Calculated properties

Q: What does HSE06 hybrid DFT give for a pair made of strontium incorporated on the hafnium sublattice and a copper interstitial in monoclinic HfO2 (P2_1/c) (charge 0, spin 1/2, about C1 symmetry, nucleus: Hf with 7 O at 2.04 to 2.24 Å and 1 Cu at 2.55 Å, 2.55 Å from the atom with the most spin) (remark: hardly checked against measurements for such a metal; the isotropic part lacks core polarization)?
A: The principal ¹⁷⁷Hf hyperfine value (smallest in size) is -5.25 MHz, the principal ¹⁷⁷Hf hyperfine value (middle in size) is -5.56 MHz and the principal ¹⁷⁷Hf hyperfine value (largest in size) is -6.27 MHz.